First-principles data

CdMg$_{3}$Te$_{4}$(100) slab in P-43m / r2SCAN / surface energy: 0.52 J/m^2